G₀W₀@r2SCAN gives Y2Si3 [Imm2] a lifetime of electrons at 2 eV by G0W0 of 7.5 fs, an inelastic mean free path of electrons at 2 eV by G0W0 of 4.0 nm, an inelastic mean free path of electrons at 5 eV by G0W0 of 0.8 nm, a lifetime of holes at 2 eV by G0W0 of 6.0 fs and an inelastic mean free path of holes at 2 eV by G0W0 of 2.4 nm.